DFT results

At the DFT-r2SCAN level, ZrTa3Al2 [Fmm2, no. 42] (in the unit cell of ZrTa3Ga2) shows a DOS near E_F (about ±0.2 eV) of 0.444 states/eV per atom, a direction-averaged Drude plasma frequency of 3.064 eV and a ⟨ρλ⟩ (orientational average) of 20.40 10⁻¹⁶ Ω m².